Simulation summary

crystal	space group	case	method	remark	result	expt.
Al2B2P3As	P3m1	+1.5% shear strain between [0001] and [11-20]	GGA-PBEsol	-	D(E) averaged from about 0.2 eV below to about 0.2 eV above E_F 0.086 states/eV per atom; ΔE vs. the undeformed cell 0.444 meV per atom; shear stress component 0.585 GPa	-
ZnPb4S5	I4	on the lattice of Pb4CdS5	r²SCAN	-	calculated VBM–CBM gap 1.46 eV	-
Ag3Ti	P63/mmc	-1% biaxial strain in the (0001) plane	HSE03	-	net magnetization 0.49 μ_B/atom	-
ZnMg3O4	Pm-3m	at 10 GPa	GGA-PBEsol	without LO-TO splitting	highest optical phonon frequency at Γ 557 1/cm	-
InKSi	P-6m2	on the lattice of KGaSi	LDA	-	D(E) averaged from about 0.2 eV below to about 0.2 eV above E_F 0.208 states/eV per atom; mean Fermi speed 3.717 10⁵ m/s	-
SnPdTe4	C2/m	-	LDA	-	calculated VBM–CBM gap 0.00 eV	-
CaMn2P2	P-3m1	-	PBEsol+DMFT	-	largest long-lived d-shell local moment in the paramagnetic state 1.709 μ_B; highest instantaneous on-site magnetic moment of the d electrons 2.513 μ_B; effective mass enhancement 3.547	-
Al2Ga2In3As7	R3m	-	GGA-PBEsol	without LO-TO splitting	highest optical phonon frequency at Γ 364 1/cm	-
NbBiFe2O6	R3	-	HSE	-	largest atomic spin magnetic moment 3.690 μ_B	-
3R-molybdenum diselenide	-	-	RPA@r2SCAN	-	formation energy per atom -0.75 eV/atom	MoSe2 (P63/mmc): formation enthalpy -234.4 kJ/mol, or -0.8098 eV/atom (298 K, fluorine combustion calorimetry)
HgZrSe2	R-3m	-	LAK	-	m_e* 0.39 m_0	-
TiVSiGe3	C2	-	PET-OMAD-S (machine-learned potential)	-	Voigt–Reuss–Hill shear modulus 98.92 GPa; isotropic Young's modulus in the Voigt–Reuss–Hill (VRH) scheme 238.4 GPa; Poisson's ratio (Voigt–Reuss–Hill average) 0.205; longitudinal sound velocity v_l (polycrystalline) 6.348 km s⁻¹; polycrystalline transverse sound velocity 3.866 km s⁻¹; Debye temperature derived from elastic moduli 522.4 K	-
Al2CuRu	P63mc	-	r²SCAN	-	average volume per atom 14.3 Å³/atom	-
GaCr2	I4/mmm	-	HSE	without LO-TO splitting	highest optical phonon frequency at Γ 429 1/cm	-
LuAlSi2O7	C2	-	r²SCAN	-	average high-frequency dielectric constant 3.083; n_∞ (orientational average) 1.756	-
Cd3Hg2S5	R3m	on the lattice of Hg2Zn3S5	GW (G₀W₀@r2SCAN)	-	calculated VBM–CBM gap 1.40 eV	-